DFT results

Within DD-PBE0 on HSE06 geometries, interstitial Rh (Rh_i) in β-Si3N4 (defect charge -2, electron spin 1/2, local symmetry ~C3h) (remark: this charge is never the stable one) is found to have a net spin on all the N atoms of 0.49 electrons, a net spin on all the Rh atoms of 0.26 electrons and a net spin on all the Si atoms of 0.25 electrons.
N on O's site next to Si on Y's site in cubic Y2O3 (Ia-3) (charge -1, spin 1/2, on the Y site with 6 O at a mean 2.28 Å, about C1 symmetry) was studied in HSE06 (remark: this charge is never the stable one), where its net spin on all the N atoms equals 0.00 electrons, its net spin on all the O atoms equals 0.38 electrons, its net spin on all the Si atoms equals 0.01 electrons and its net spin on all the Y atoms equals 0.62 electrons.
Within DD-PBE0 on HSE06 geometries, a complex of a N dopant on an O site and an Y dopant on a Ti site (N_O–Y_Ti) in anatase (TiO2) (+1 charge state, S = 1/2, symmetry close to Cs) is found to have a net spin on all the N atoms of 0.66 electrons, a net spin on all the O atoms of 0.36 electrons, a net spin on all the Ti atoms of -0.03 electrons and a net spin on all the Y atoms of 0.01 electrons.
Within r²SCAN on HSE06 geometries, a Ni dopant on a Si site (Ni_Si) in orthorhombic N2 O1 Si2 (No. 36) (net charge 0, spin quantum number 2, approx. C1 local symmetry) is found to have a net spin on all the N atoms of 1.63 electrons, a net spin on all the Ni atoms of 1.97 electrons, a net spin on all the O atoms of 0.33 electrons and a net spin on all the Si atoms of 0.08 electrons.